crystal	case	functional	remark	result
amorphous SiO2 with 4.1 OH per nm²	reaction O-H* + O-Fe(iPr-amd)* → (O)2Fe* + HiPr-amd (later ligand exchange; following O-H* + Fe(iPr-amd)2 → O-Fe(iPr-amd)* + HiPr-amd; the grafted Fe is bonded to one O of the surface; iPr-amd = N,N'-diisopropylacetamidinato), 1.45 nm² cell	r2SCAN+rVV10	one patch of a glass that a learned potential made	ZPE correction to the barrier -0.09 eV
otherwise hydrogen-covered germanium (001)-(2×1) surface	reaction F* + H* → HF(g) (recombinative desorption) at facing atoms of two dimer rows (Ge-F and Ge-H), periodic surface cell, 2.56 nm²	r2SCAN+rVV10	-	ZPE correction to the barrier -0.11 eV
amorphous Si3N4 functionalized with NH2 (4.3/nm²) and NH (4.3/nm²)	etch step (*N)2(*NH)Si(NH2) + HF(g) → (*N)2(*NH)SiF + NH3(g) (HF replacing NH2), Si center with Si-N distances of 1.71, 1.71, 1.81 and 1.85 Å before reaction, 1.71 Å bond cleaved, 1.16 nm² simulation cell	r2SCAN+rVV10	a proton is already shared or passed in the adsorbed state; one patch of a glass that a learned potential made; one site of one small amorphous model; other bonds change too; the surface is metastable, as it has a lower form	ZPE correction to the activation energy from the adsorbed state 0.03 eV
GaN(10-10), with one NH2 on each top Ga and one H on each top N	reaction N-GaCl2* + NH3 → N-GaCl(NH2)* + HCl (co-reactant's ligand exchange; following N-H* + GaCl3 → N-GaCl2* + HCl; the grafted Ga is bonded to one N and one NH2 of the surface), 0.99 nm² cell	r2SCAN+rVV10	-	zero-point energy correction to the activation barrier from the adsorbed state 0.05 eV; zero-point energy correction to the transition-state energy relative to the separated reactants 0.13 eV; vibrational zero-point contribution to the adsorption energy ΔE_ads in the pre-reaction complex 0.08 eV; ZPE contribution to ΔE_rxn (separated products relative to separated reactants) -0.07 eV
(10-10)-oriented AlN functionalized with a single NH2 at every surface Al site and a single H at every surface N site	reaction N-H* + N-Ti(NH2)3* → (N)2Ti(NH2)2* + NH3 (condensation; following N-H* + TiCl4 → N-TiCl3* + HCl and then N-TiCl3* + NH3 → N-TiCl2(NH2)* + HCl and then N-TiCl2(NH2)* + NH3 → N-TiCl(NH2)2* + HCl and then N-TiCl(NH2)2* + NH3 → N-Ti(NH2)3* + HCl; the grafted Ti is bonded to one NH and one NH2 of the surface), slab area 0.93 nm² per cell	r2SCAN+rVV10	-	zero-point energy correction to the activation energy -0.06 eV; zero-point correction to the reaction energy to the separated products -0.07 eV
Si0.5Ge0.5(100)-(2×1), with one H on each dimer atom	etch step (*Ge)SiF3 + HF(g) + H2O(g) → *GeH + H2O(g) + SiF4(g) (HF breaking the last Si-Ge back bond, with H2O as the proton's relay; once the site has reacted with 2 HF), at a site where one Si atom starts bonded to F at 1.58, F at 1.59, F at 1.59, Ge at 2.37 Å, 1.22 nm² cell	r2SCAN+rVV10	one random arrangement of the alloy	zero-point correction to the activation barrier from the adsorbed state 0.01 eV; zero-point energy correction to the transition-state energy, relative to the separated reactants 0.18 eV; zero-point energy correction to the co-adsorption energy of the reactant pair before reaction 0.17 eV; ZPVE correction to ΔE_rxn (separated products relative to separated reactants) 0.01 eV